Simulation summary

## MnRhTiSe<sub>4</sub> in Cm
DFT (r2SCAN) results
plasma energy: 1.70 eV
Fermi velocity v<sub>F</sub> (rms): 2.76 ×10⁵ m/s
λ × ρ<sub>0</sub>: 49.6 ×10⁻¹⁶ Ω m²
min. plasma freq.: 1.12 eV
largest principal plasma frequency: 1.96 eV
resistivity scaling figure of merit ρλ for the best axis: 36.4 ×10⁻¹⁶ Ω m²